DFT results

## scheelite-type SrCrO4
DFT (r2SCAN) results
formation energy: -2.54 eV/atom
experimental value: SrCrO4 (monoclinic, P21/c): formation enthalpy -1435 kJ/mol

## Pd3SnH (space group Pm-3m)
DFT (r2SCAN) results
formation energy: -0.37 eV/atom